DFT results

HSE06 gives an O vacancy near the interface of the (001) face of monoclinic HfO2 on amorphous SiO2 (d = 5.9 Å from interface 1 into the monoclinic HfO2 layer, site with 3 Hf nearest neighbours) (remark: one site in one model; this method missed its lab check) an isotropic part of the 177Hf hyperfine tensor at the atom with the largest spin, charge state +1 of 149.2 MHz.
HSE06 gives an O vacancy near the interface of HfO2 on SiO2 on Si(001) (0.1 Å into the amorphous HfO2 from interface 2, the first interface of SiO2 with HfO2, at a site bonded to 2 Hf + 1 Si) (remark: one site in one model; this method missed its lab check) an isotropic part of the 177Hf hyperfine tensor at the atom with the largest spin, charge state -1 of 124.5 MHz.
HSE06 predicts that H interstitial near the amorphous HfO2/amorphous Al2O3 interface (site in a-Al2O3 at 0.8 Å from interface no. 2, bound to 1 O in the +1 state and to 2 Hf in the -1 state) (remark: one site in one model; the H stays a proton, with its electrons on the stack's own atoms; a charge may be bound only by the small cell; this method missed its lab check) has an isotropic part of the 177Hf hyperfine tensor at the atom with the largest spin, charge state 0 of 166.3 MHz.
HSE06+D3(BJ) gives V_O near the a-HfO2/1L-WSe2 interface (distance to interface 2 = 6.3 Å, in a-HfO2, Hf coordination number 3) (remark: one site in one model; this method missed its lab check) an isotropic part of the 177Hf hyperfine tensor at the atom with the largest spin, charge state +1 of 206.2 MHz.